Simulation summary

| crystal | case | theory | remark | result |
|---|---|---|---|---|
| amorphous phase of In-Ga-Zn-O with 1:4:1 cation stoichiometry | Ga atom (bonded to 4 O; 2.58 Å from the defect) at an O vacancy holding two H (charge 0; as two H on metals; the missing O was bonded to 2 Ga and 1 Zn; nearest metals Ga at 1.8 Å, Ga at 2.4 Å, Zn at 2.6 Å, Ga at 3.0 Å and Ga at 3.6 Å) | LAK on r2SCAN geometries | such values missed their lab check; a learned potential made the glass; includes a lasting rearrangement of the glass | quadrupole coupling C_Q of ⁷¹Ga 18.1 MHz |
| non-crystalline In-Ga oxide of metal composition In:Ga = 1:2 | Ga atom (bonded to 5 O at 1.84 to 2.22 Å), defect-free quenched configuration #4 | DFT-r2SCAN | such values missed their lab check; a learned potential made the glass | quadrupole coupling C_Q of ⁷¹Ga -17.5 MHz; field-gradient asymmetry η 0.12 |
| non-crystalline Ga-Zn oxide of metal composition Ga:Zn = 5:1 | Ga atom (bonded to 4 O; 2.88 Å from the defect) at an O vacancy (charge +2; the missing O was bonded to 3 Ga; nearest metals Ga at 2.3 Å, Ga at 2.3 Å, Ga at 2.9 Å, Ga at 3.0 Å and Zn at 3.3 Å) | DFT-r2SCAN | such values missed their lab check; a learned potential made the glass; includes a lasting rearrangement of the glass | quadrupole coupling C_Q of ⁷¹Ga -14.2 MHz; field-gradient asymmetry η 0.71 |
| non-crystalline In-Ga oxide of metal composition In:Ga = 1:5 | Ga atom (neighbours O at 1.86, 1.89 and 1.92 Å; H at 1.56 Å; nearest metal In at 3.12 Å; 1.56 Å from the defect) at an O vacancy holding one H (charge +1; as H on metal; the missing O was bonded to 1 In and 2 Ga; nearest metals Ga at 1.8 Å, In at 2.3 Å, Ga at 3.0 Å, Ga at 3.6 Å and Ga at 3.7 Å) | DFT-r2SCAN | such values missed their lab check; a learned potential made the glass; includes a lasting rearrangement of the glass | quadrupole coupling C_Q of ⁷¹Ga -25.5 MHz; field-gradient asymmetry η 0.78 |
| non-crystalline Ga-Zn oxide of metal composition Ga:Zn = 2:1 | Ga atom (bonded to 4 O; 3.08 Å from the defect) at interstitial H (charge -1; as H on metal; nearest metals Ga at 1.5 Å, Ga at 2.6 Å, Ga at 2.8 Å, Ga at 3.1 Å and Zn at 3.1 Å) | DFT-r2SCAN | such values missed their lab check; a learned potential made the glass; usually not the lowest form at this charge; includes a lasting rearrangement of the glass | quadrupole coupling C_Q of ⁷¹Ga -12.3 MHz; field-gradient asymmetry η 0.53 |
| amorphous Ga2O3 | Ga atom (bonded to 4 O; 2.43 Å from the defect) at an O vacancy holding two H (charge +2; as one H on metal and a hydroxyl; the missing O was bonded to 3 Ga; nearest metals Ga at 1.8 Å, Ga at 1.9 Å, Ga at 2.3 Å, Ga at 3.0 Å and Ga at 3.7 Å) | DFT-r2SCAN | such values missed their lab check; a learned potential made the glass | quadrupole coupling C_Q of ⁷¹Ga -19.8 MHz; field-gradient asymmetry η 0.75 |
| amorphous phase of In-Ga-Zn-O with 2:3:1 cation stoichiometry | Ga atom (bonded to 6 O; 2.51 Å from the defect) at interstitial H (charge +1; as a hydroxyl; nearest metals Ga at 2.4 Å, Ga at 2.5 Å, In at 2.7 Å, Ga at 2.9 Å and Ga at 3.0 Å) | DFT-r2SCAN | such values missed their lab check; a learned potential made the glass | quadrupole coupling C_Q of ⁷¹Ga -6.0 MHz; field-gradient asymmetry η 0.57 |